Simulation summary

Compound & Space group & Case & Functional & Remark & Calculated band gap E$_{g}$ [eV] \\
\hline
Cs2NiF5 & P4/mmm & - & r²SCAN & - & 1.46 \\
HfSn4Se10 & P-3m1 & +1.5% biaxial strain in the (0001) plane, other dimensions held & HSE06@PBE & - & 1.21 \\
triclinic ordered Cs$_{0.4}$Na$_{0.2}$Li$_{0.4}$Br & P1, #1 & -3% uniaxial strain parallel to [100] & GW (G0W0@r2SCAN) & - & 6.85 \\
rhombohedral Zr$_{6}$CSb & R-3, #148 & - & HISS & - & 0.00 \\
rhombohedral Mo$_{4}$Nb$_{2}$V & R3m, #160 & - & HSE06 & - & 0.00 \\
cubic Mg$_{6}$GeO$_{8}$ & Fm-3m, #225 & - & WC & - & 4.41 \\
rhombohedral C$_{5}$N$_{4}$ & R3c, #161 & under +4.5% shear between [1-100] and [11-20] & vdW-DF-C09 & - & 5.93 \\
tetragonal Sn$_{4}$AgPd$_{3}$Ca$_{2}$ & P-4m2, #115 & - & LAK & - & 0.00 \\
orthorhombic Ni$_{3}$Pd & Imm2, #44 & collinear AFM, moments changing sign from one (100) plane to the next & r²SCAN & - & 0.00 \\
trigonal Zn$_{2}$Hg$_{4}$S$_{3}$Te$_{3}$ & P3m1, #156 & pressure: 6 GPa & r²SCAN & - & 0.00 \\
RuRhCo2Al4 & I4/mmm & +1.5% biaxial strain in the (001) plane & optB88-vdW & - & 0.00 \\
C10H4N2S2 & P21/c & - & r2SCAN+D4 & - & 2.02 \\
cubic Zn$_{4}$GeSb$_{3}$ & Pm-3m, #221 & - & MN12-SX & - & 0.00 \\
orthorhombic NiIrFeV & Pmmm, #47 & - & PBEsol & doubtful & 0.00 \\
monoclinic C$_{14}$H$_{8}$N$_{2}$ & P2$_{1}$, #4 & pressure: 3 GPa & DD-r2SCANH & doubtful: this method may have relaxed the cell to another structure than the given one & 3.88 \\
monoclinic NbLaMg$_{2}$O$_{6}$ & C2/m, #12 & - & HSE06 & - & 4.47 \\